PET-OMat-S (machine-learned potential) run on Ta2NbMoP4 (P3m1, #156) finished: softest optical mode frequency at q = 0 (negative if unstable) = 106.7 cm^-1
DFT-LDA run on ScRe6Ge6 (P6/mmm, #191) finished: softest optical mode frequency at q = 0 (negative if unstable) = 43.19 cm^-1
PET-MAD-S 1.6 (machine-learned potential) run on ZrTaNb2N4 (P3m1, #156) finished: softest optical mode frequency at q = 0 (negative if unstable) = 103.5 cm^-1
PET-OMat-S (machine-learned potential) run on WCrB8 (C2/m) finished: softest optical mode frequency at q = 0 (negative if unstable) = 202.1 cm^-1
GGA-PBEsol run on magnesium germanium nitride (R-3m, #166) finished: softest optical mode frequency at q = 0 (negative if unstable) = 213.7 cm^-1, average high-frequency dielectric constant = 6.330, direction-averaged n(0) = 2.516, optical anisotropy Δn (ne − no) = -0.204
GGA-PBE run on AgCuIn4 (I422, #97) finished: softest optical mode frequency at q = 0 (negative if unstable) = 60.75 cm^-1
DFT-LDA run on Pb2SSe (Pmmn), at 1.5 GPa finished: softest optical mode frequency at q = 0 (negative if unstable) = 27.00 cm^-1
DFT-LDA run on Ga2CCl2 (P-3m1, #164) finished: softest optical mode frequency at q = 0 (negative if unstable) = 77.83 cm^-1
r²SCAN run on lead monoxide, free-standing 2D crystal, +1% uniaxial strain along the shortest lattice vector finished: softest optical mode frequency at q = 0 (negative if unstable) = 30.97 cm^-1
GFN1-xTB (tight binding) run on Ga3Al3PAs5 (P3m1) finished: softest optical mode frequency at q = 0 (negative if unstable) = 33.09 cm^-1
MACE-MPA-0 (machine-learned potential) run on HfGe3Si2N8 (Pm, #6) finished: softest optical mode frequency at q = 0 (negative if unstable) = 70.45 cm^-1
GGA-PBEsol run on AlZrCN (P4/mmm, #123), +1.5% (001) biaxial strain, out-of-plane dimension fixed finished: softest optical mode frequency at q = 0 (negative if unstable) = 97.21 cm^-1
GFN1-xTB (tight binding) run on AlB7As8 (P-6m2) finished: softest optical mode frequency at q = 0 (negative if unstable) = -256.1 cm^-1
GGA-PBE run on β-cuprous chloride, biaxially strained by +0.5% in the (0001) plane finished: softest optical mode frequency at q = 0 (negative if unstable) = 34.71 cm^-1
PET-OMat-S (machine-learned potential) run on ordered Si0.375Ge0.625 (Pmm2, #25), biaxially strained by +0.75% in the (100) plane finished: softest optical mode frequency at q = 0 (negative if unstable) = 82.81 cm^-1
GGA-PBEsol run on hexagonal sodium antimonide, +2.4% (11-20) biaxial strain, out-of-plane dimension fixed finished: softest optical mode frequency at q = 0 (negative if unstable) = 43.21 cm^-1
PET-OMat-S (machine-learned potential) run on lanthanum tritelluride, free-standing 2D crystal, in the ThTe3 lattice finished: softest optical mode frequency at q = 0 (negative if unstable) = 16.12 cm^-1
r²SCAN run on LaSO (Cmce), +1.5% uniaxial strain along [100] finished: softest optical mode frequency at q = 0 (negative if unstable) = 100.5 cm^-1
r²SCAN run on BaSiSO6 (F-43m, #216) finished: softest optical mode frequency at q = 0 (negative if unstable) = -383.9 cm^-1
PET-OMat-S (machine-learned potential) run on Ca2HgSb (Fm-3m, #225) finished: softest optical mode frequency at q = 0 (negative if unstable) = 69.01 cm^-1
GGA-PBEsol run on MoSSe, free-standing 2D crystal, biaxially strained in plane by -3% finished: softest optical mode frequency at q = 0 (negative if unstable) = 140.4 cm^-1
SevenNet-0 (machine-learned potential) run on AlB2-type titanium diboride (P6/mmm, #191), +2.25% shear, axes [0001] and [1-100] finished: softest optical mode frequency at q = 0 (negative if unstable) = 345.0 cm^-1
r²SCAN run on fluorite-type cobalt disilicide (Fm-3m, #225), biaxially strained by -0.8% in the (001) plane finished: softest optical mode frequency at q = 0 (negative if unstable) = 331.3 cm^-1
GGA-PBEsol run on SnZnTe2 (P-4m2) finished: softest optical mode frequency at q = 0 (negative if unstable) = 28.28 cm^-1
rev-vdW-DF2 run on germanium(II) oxide (P4/nmm, #129), pressure: 1 GPa finished: softest optical mode frequency at q = 0 (negative if unstable) = 115.1 cm^-1
PET-OMat-S (machine-learned potential) run on PtNiSi (F-43m), at 20 GPa finished: softest optical mode frequency at q = 0 (negative if unstable) = 229.1 cm^-1
PET-OMAD-S (machine-learned potential) run on ordered AlAs0.5Sb0.5 (R3m, #160), +2% (11-20) biaxial strain, out-of-plane dimension fixed finished: softest optical mode frequency at q = 0 (negative if unstable) = 64.35 cm^-1
MACE-MPA-0 (machine-learned potential) run on Pb3ZrTi2O9 (Pm, #6) finished: softest optical mode frequency at q = 0 (negative if unstable) = 38.98 cm^-1
GGA-PBE run on bismuth(III) telluride, free-standing 2D crystal finished: softest optical mode frequency at q = 0 (negative if unstable) = 35.03 cm^-1
PBE+D3(BJ) run on zirconium(IV) chloride (P2/c, #13), -2.4% strain applied along the [100] axis finished: softest optical mode frequency at q = 0 (negative if unstable) = 49.57 cm^-1, average high-frequency dielectric constant = 3.401, direction-averaged n(0) = 1.844
GGA-PBEsol run on LuTaS4 (P-4m2) finished: softest optical mode frequency at q = 0 (negative if unstable) = -73.58 cm^-1
DFT-LDA run on ZrTe2, sheet finished: softest optical mode frequency at q = 0 (negative if unstable) = 99.41 cm^-1